Computed values

formation of Al(N(CH3)2)* and one Br adatom from Al(N(CH3)2)Br* on the Al-terminated (110) surface of γ-phase TiAl by harmonic transition-state theory on rev-vdW-DF2 (remark: this method missed its lab check on barriers) => log10 k_fwd (s⁻¹) at 200 °C 4.8, log10 k_fwd (s⁻¹) at 300 °C 6.2, log10 k_fwd (s⁻¹) at 400 °C 7.1, common logarithm of the rate constant of the back reaction in s⁻¹ per site, at 300 °C and unit coverages 12.7
Σ7 (21-30)[0001] symmetric tilt grain boundary in hcp Os by GGA-PBEsol (remark: not checked against measurements) => separation work 6.48 J/m2
hexagonal Cs7O in P-6m2, r²SCAN geometry by GGA-PBEsol => ρλ along the a axis at constant λ 66.2 ×10⁻¹⁶ Ω m², ρλ along the c axis at constant λ 59.4 ×10⁻¹⁶ Ω m², product of bulk resistivity and electron mean free path ρ0λ (constant λ, conductivity averaged over directions) 63.8 ×10⁻¹⁶ Ω m²
bare monoclinic ZrO2(-111), C atom (in C2H6N; bonded to 3 H and N; 1.5 Å above the adsorbate-free surface's top heavy atom) of the adsorbed product of the step SiMe3(NMe2) → SiMe3* + NMe2*, coverage 0.75 per nm² by PBEsol ΔSCF on r2SCAN+rVV10 geometries (remark: its lab check passed, but had no case like this; the product may have lower forms) => EB(C 1s) (adsorbate-free surface E_vac = 0, calibrated to one experimental line) 289.95 eV
the reaction Mo((CH3)3CN)2(N(CH3)2)2* → Mo(CH3C(CH2)(CH3)N)((CH3)3CN)(N(CH3)2)2* + H* on Mo(110) precovered with 14.3 Zn per nm², 1.75 nm² cell by harmonic transition-state theory on optB88-vdW//rev-vdW-DF2 (remark: the same calculation in rev-vdW-DF2 missed its lab check on clean surfaces' barriers; may be too fast, as any rise to the separated fragments isn't counted) => log10 k_fwd (s⁻¹) at 200 °C -5.9, log10 k_fwd (s⁻¹) at 300 °C -2.7, log10 k_fwd (s⁻¹) at 400 °C -0.4, log10 of the reaction probability per gas-surface collision at 300 °C -13.1
a free-standing (011) film of 8 cation layers cut from polar orthorhombic (Pca21) HfO2, polar axis c, in-plane lattice relaxed, with areas as cut, bare, faces named by its polarization as cut by r2SCAN+rVV10 (remark: not checked against measurements; the film left that phase as it relaxed, and what it became depends on the search) => average bond length in cation layer 7 from the positive polar surface 2.128 Å, average bond length in cation layer 8 from the positive polar surface 2.100 Å
elementary step H2O* + O* → 2OH* on NiAl(110) with mixed Al/Ni termination by rev-vdW-DF2 (remark: this method missed its lab check) => activation energy relative to the separately adsorbed reactants 0.26 eV
gas-phase dissociative electron attachment e⁻ + CuCl(C2Me2) → CuCl⁻ + MeC≡CMe, C2Me2: 2-butyne by B2GP-PLYP-D3(BJ)//ωB97X-D3(BJ) (remark: not checked against measurements) => Eth (thermochemical, 0 K) 0.56 eV
Si (silicon) in Fd-3m, ordered alloy with Ti on 1 of 16 Si sites, cell formula Si15Ti, SG F-43m, charge 0, tensile axis [111], other σij = 0 by r²SCAN => interatomic distance for the most elongated Si–Si neighbor pair under 12.5% tensile strain 2.640 Å, interatomic distance for the most elongated Si–Si neighbor pair under 15% tensile strain 2.719 Å, interatomic distance for the most elongated Si–Si neighbor pair under 17.5% tensile strain 2.815 Å, interatomic distance for the most elongated Si–Si neighbor pair under 18.4% tensile strain 2.878 Å, interatomic distance for the most elongated Si–Si neighbor pair under 20% tensile strain 2.969 Å, interatomic distance for the most elongated Si–Si neighbor pair under 22.5% tensile strain 3.241 Å
β-Si3N4(0001) with 6.0 NH2 and 6.0 NH per nm², then modified (NH2 replaced by Cl: 0.7 per nm²), recoil ejection of Cl from the surface, single recoil event of 6.45 eV, Cl knocked outward at 0° to the surface normal, starting 0.48 Å below the highest atom, 1 Cl-Si bond to the substrate, 1.50 nm² supercell at 0 K by r2SCAN molecular dynamics (remark: the fragment may still share charge with the slab where its flight was stopped) => net potential-energy increase ΔEp after 8.8 fs 0.74 eV, net potential-energy increase ΔEp after 19.3 fs 1.83 eV, net potential-energy increase ΔEp after 29.8 fs 2.58 eV, net potential-energy increase ΔEp after 40.3 fs 3.03 eV, net potential-energy increase ΔEp after 52.3 fs 3.31 eV
4H-silicon carbide, O at an interstitial site, total magnetic moment 1 μB for q = -1 and 0 μB for q = -2, metastable configuration at q = -1 by HSE06 (remark: one charge is never the lowest (negative U)) => (-1/-2) defect level above the top of the valence band 0.90 eV, (-1/-2) defect level below the bottom of the conduction band 2.24 eV
dissociation of adsorbed N2H4 into adsorbed NH2NH and H on F-precovered Ir(111) (13.6 F atoms per nm²), slab area 1.03 × 10⁻¹⁴ cm² per cell by rev-vdW-DF2 (remark: this method missed its lab check on clean surfaces' barriers) => energy barrier for the surface reaction from the adsorbed initial state 2.35 eV, reverse Ea relative to isolated adsorbed products 1.12 eV, ETS(covered) − ETS(clean), both relative to the gas phase -1.15 eV
gas-phase dissociative ionization e⁻ + PdMe → Pd + CH3⁺ + 2 e⁻ by PBE0-D3(BJ)//ωB97X-D3(BJ) (remark: not checked against measurements) => Eth (thermochemical, 0 K) 11.90 eV
gaseous GaMe(NEt2), name: (diethylamido)(methyl)gallium by binary-encounter-Bethe (BEB) theory on Hartree-Fock orbitals with an ωB97M-V threshold (remark: not checked against measurements) => electron-impact ionisation rate coefficient for Maxwellian electrons at kT = 2 eV 8.1e-16 m³/s, electron-impact ionisation rate coefficient for Maxwellian electrons at kT = 3 eV 4.8e-15 m³/s, electron-impact ionisation rate coefficient for Maxwellian electrons at kT = 5 eV 2.7e-14 m³/s, electron-impact ionisation rate coefficient for Maxwellian electrons at kT = 10 eV 1.3e-13 m³/s
Si–N bond cleavage in the silicon nitride cluster model Si(NHSiH3)3-NH2 by HF with acetic acid in aqueous solution, with 3 extra water molecules treated explicitly, 1 mol L⁻¹ preassembled etchant, via an associative pathway by ωB97M-V/C-PCM//B3LYP-D4 (remark: this method missed its lab check) => Gibbs energy change ΔG for forming the prereaction complex from the separated reactants at 25 °C -2.9 kJ mol⁻¹, Gibbs energy of activation Δ‡G for TS1 measured from the isolated reactants (formation of the Si-F bond, 25 °C) 20.4 kJ mol⁻¹, Gibbs free energy change for forming the intermediate adduct from the separated reactants at 25 °C -32.1 kJ mol⁻¹, Gibbs free energy change ΔG on going from the separated reactants to the second TS (Si–N scission) at 25 °C -7.8 kJ mol⁻¹, G(product complex) − G(separated reactants) at 25 °C -61.8 kJ mol⁻¹
HF on pristine β-Mo2N-type tetragonal W2N(001), coverage 0.68 × 10¹⁴ cm⁻², molecular state by r2SCAN+rVV10 (remark: the surface is metastable, as it has a lower form; at best metastable, as a reacted form is lower in r2SCAN+rVV10) => total Bader charge summed over the adsorbate atoms, net of nuclear charge -0.12 e, ΔΦ 0.04 eV